Compound, Symmetry, System, Method, Result
BaIrO4, "P-1, No. 2", -, r²SCAN, pressure coefficient of the highest-frequency mode 5.1 cm-1/GPa; Grueneisen coefficient of the highest-lying vibrational mode 0.39; K 59 GPa
ZnBeSi2N4, "I-4, No. 82", holes, r2SCAN + spin-orbit coupling, thermopower at 300 K for a doping level of 1e+18 cm⁻³ 697 μV K⁻¹; thermopower at 300 K for a doping level of 1e+19 cm⁻³ 499 μV K⁻¹; thermopower at 300 K for a doping level of 1e+20 cm⁻³ 305 μV K⁻¹; thermopower at 300 K for a doping level of 1e+21 cm⁻³ 150 μV K⁻¹